Simulation summary

Crystal  Space group  Case  Theory  Substitution energy E_sub [eV]
Ta10Ge5Si  F222  W substituting for Ta (4-fold site), 1 in 20  hybrid DFT (HSE06)  1.13